Calculated properties

| formula | symmetry | system | method | mean atomic volume [A^3/atom] |
|---|---|---|---|---|
| hexagonal NbCr$_{2}$C$_{3}$ | P$\bar{6}$2m, no. 189 | 10 GPa | PET-OMat-S (machine-learned potential) | 9.1 |